Simulation summary

Within MACE-MPA-0+D3(BJ) (machine-learned potential), InGaSTe (P-3m1) is found to have an enthalpy of formation of -0.40 eV atom⁻¹. Within r²SCAN+rVV10, a nitrogen-for-sulfur substitution (site 2 of 2) in Hf<sub>3</sub>TiS<sub>4</sub>Se<sub>4</sub> (#164) (site fraction 1/12) is found to have an energy of substitution of 1.70 eV. A nanosheet of thallium monobromide (TlBr) (#63) (1 monolayer) was studied in PET-OMAD-S (machine-learned potential) (remark: doubtful: it includes the strain energy of another functional's geometry), where its enthalpy of formation equals -0.83 eV atom⁻¹. Within HSE12, the (1 0 1) facet of Pt<sub>2</sub>Ag<sub>3</sub> (#139) (film 8.3 angstroms in thickness) is found to have a calculated band gap of 0.00 eV. The (001) surface of Ni4CuSe8 (F-43m) (4.9 Å film) was studied in r²SCAN+rVV10, where its DOS near E<sub>F</sub> (about ±0.2 eV) equals 0.635 states/eV per atom. ScCoTiSi<sub>2</sub> (#12) was studied in PBEsol, where its DOS near E<sub>F</sub> (about ±0.4 eV) equals 0.652 states/eV per atom. A nitrogen-for-oxygen substitution (next to 1 Zr) in SrLa<sub>2</sub>ZrO<sub>6</sub> (#146) (4.17% N substitution) was studied in r2SCAN, where its cell spin magnetic moment equals 1 μ_B and its highest spin magnetic moment among all atomic sites equals 0.717 μ_B. Within r²SCAN+SOC, the (110) surface of Nb4VC5 (C2/m) (8.8 Å film) is found to have an electron work function of 3.51 eV. The (11-20) surface of Sc4ZnC2Bi (P-6m2) (8.4 Å film) was studied in HSE06, where its electron work function equals 2.81 eV. Within MACE-MPA-0+D3(BJ) (machine-learned potential), Mg<sub>5</sub>HgO<sub>6</sub> (#12) is found to have an enthalpy of formation of -2.46 eV atom⁻¹. The (100) surface of CoNi4Cu5 (C2/m) (6.2 Å film) was studied in EAM (force field), where its surface formation energy equals 1.86 J/m². Within PBEsol, the (10-10) facet of Fe<sub>2</sub>Co<sub>3</sub>Ge (#164) (film 3.4 angstroms in thickness) is found to have an electron work function of 4.48 eV.